Calculated properties

AM05 predicts that Cd4SSe2Te (Cm) (-1% uniaxial strain along [010]) has a hole mass (harmonic mean over directions) of 0.166 m_e.